| formula | space group | case | theory | result |
|---|---|---|---|---|
| CdCl2-type CdBr2 | R-3m | sheet, 1 layer | rev-vdW-DF2 | ionization energy 7.37 eV |
| tetragonal CdZn2SSe2(100) surface | #119 | 6.0 Å film | HISS | ionization energy 6.46 eV |
| orthorhombic CrIr3(100) surface | #59 | 8.5 Å film | vdW-DF-C09 | density of states within about 0.2 eV of the Fermi level 1.099 states/eV per atom; spin polarisation near the Fermi level 9.26 %; largest spin moment on one atom 2.191 μB |
| monoclinic Mg2HgZn3S6 | #8 | - | HSE06 hybrid DFT | lattice constant a 14.62 Å; lattice constant b 3.944 Å; lattice constant c 9.410 Å |